Computed values

tungsten mononitride (Pm-3m), bound C–vacancy pair, with the vacancy on the N site,, C coordinated by 4 W; r2SCAN; vibrational energy ħω of C in the fixed host (lowest of three modes): 51 meV; vibrational energy ħω of C in the fixed host (middle of three modes): 100 meV; vibrational energy ħω of C in the fixed host (highest of three modes): 100 meV